Simulation summary

cadmium zinc gallium oxide (CdZnGa₄O₈) in F4̄3m, -1.2% uniaxial strain along [110] by PBE -> mean electron effective mass 0.22 m_e
calcium tantalum oxide (CaTa₂O₆) in P4₂/mnm by r2SCAN -> mean electron effective mass 2.05 m_e
GaB₅N₆ in P6̄2m by r2SCAN+D3(BJ) (remark: doubtful) -> mean electron effective mass 0.72 m_e
aluminum indium phosphide (AlIn₃P₄) in P4̄3m by PBE -> mean electron effective mass 0.09 m_e
scandium tantalum niobium oxide (Sc₂TaNbO₈) in Pnc2 by PBEsol -> mean electron effective mass 1.54 m_e
Pb2SnTi3O9 in P-3m1 by PBE+U (remark: doubtful) -> mean electron effective mass 0.74 m_e
scandium indium nitride (ScInN₂) in Amm2 by PBEsol -> mean electron effective mass 0.34 m_e
4H-GeC, -2% biaxial strain in the (0001) plane by r2SCAN -> mean electron effective mass 0.34 m_e
Si₅GeN₈ in Pm, -3% biaxial strain in the (001) plane by PBE (remark: doubtful) -> mean electron effective mass 0.84 m_e
SiO₂ in P6₃22, +1.2% biaxial strain in the (0001) plane by revPBE -> mean electron effective mass 2.94 m_e; vs expt.: SiO2 (amorphous): electron mass 0.5 m_e (film, tunnelling effective mass, thermally grown thin oxide, Fowler-Nordheim tunnelling)
MgZnPI in P3m1, at 8 GPa by PBEsol -> mean electron effective mass 0.20 m_e
TiSn₂Si₃O₁₂ in P2, +2% biaxial strain in the (100) plane, other dimensions held by PBEsol -> mean electron effective mass 0.91 m_e
scandium gallium aluminum nitride (ScGaAl₂N₄) in Pm, +1.5% biaxial strain in the (010) plane by r2SCAN -> mean electron effective mass 0.32 m_e
InAl₃P₂As₂ in Pmm2, +1.6% uniaxial strain along [100], other dimensions held by r2SCAN -> mean electron effective mass 0.30 m_e
Mo₂SSe₃, sheet, -0.8% biaxial strain in its plane by LDA (remark: doubtful) -> mean electron effective mass 0.64 m_e
YLaSi₂O₇ in C2, on the lattice of YLuSi2O7 by PBE -> mean electron effective mass 0.59 m_e
potassium lithium niobium oxide (KLiNb₂O₆) in R3m, -0.8% biaxial strain in the (0001) plane by SCAN -> mean electron effective mass 1.96 m_e
calcium zirconium oxide (CaZrO₃) in P4mm by PBEsol -> mean electron effective mass 0.65 m_e
copper niobium sulfide (Cu₃NbS₄) in P4̄3m, on the lattice of Cu3VS4 by r2SCAN -> mean electron effective mass 1.16 m_e
potassium bismuth zirconium oxide (KBiZr₂O₆) in Pmm2 by r2SCAN (remark: doubtful) -> mean electron effective mass 1.26 m_e
In2Al3N5 in R-3m, -1.2% biaxial strain in the (0001) plane by LDA -> mean electron effective mass 0.34 m_e
ScYAlN3 in P3m1 by PBE -> mean electron effective mass 0.29 m_e
SrCaAsI in Pmm2, -0.5% biaxial strain in the (001) plane by r2SCAN -> mean electron effective mass 0.31 m_e
strontium magnesium titanium oxide (SrMgTi₂O₆) in I4mm by r2SCAN (remark: doubtful) -> mean electron effective mass 0.90 m_e
Se in P3₁21, -0.75% biaxial strain in the (0001) plane by LDA (remark: doubtful: the gap is so narrow that the bands may be inverted) -> mean electron effective mass 0.07 m_e
indium gallium aluminum nitride (InGa₂Al₂N₅) in Cm by r2SCAN -> mean electron effective mass 0.22 m_e
TaSbO5 in Cmcm by PBEsol -> mean electron effective mass 0.43 m_e
Sc₂GeSiO₇ in Cm by LDA -> mean electron effective mass 2.22 m_e
4H-SiC, -2.4% biaxial strain in the (0001) plane by GFN1-xTB (tight binding) -> mean electron effective mass 0.53 m_e; vs expt.: unstrained SiC (4H, P63mc): electron mass 0.36 m_e (conductivity)
In₄TeSeS₂ in P3m1 by PBE+D3(BJ) (remark: doubtful: the gap is so narrow that the bands may be inverted) -> mean electron effective mass 0.08 m_e
HfZr3O8 in P-4m2 by PBEsol -> mean electron effective mass 0.81 m_e
Sn₄Se₅S₃ in Cm by r2SCAN+D3(BJ) (remark: doubtful) -> mean electron effective mass 0.44 m_e